Calculated properties

When tetrakis(tert-butoxo)hafnium adsorbed on clean Cu(111) surface (1.48 nm² of surface per supercell) is calculated with r2SCAN+rVV10, the shortest distance from the molecule's Hf to the surface's Cu is 2.94 Å, the shortest distance from the molecule's O to the surface's Cu is 2.05 Å, the elongation of the molecule's most stretched Hf-O bond on adsorption is 10 % and the net Bader charge of the adsorbed molecule is -0.10 e.